crystal  symmetry  functional  remark  E_mix (ref. SnSi₄C₅ and TiSi₄C₅, both R3m) [meV atom⁻¹]
TiSnSi₈C₁₀  R3m  PET-OMat-S+D3(BJ) (machine-learned potential)  doubtful: the cell and its end members may not have kept one structure  2.718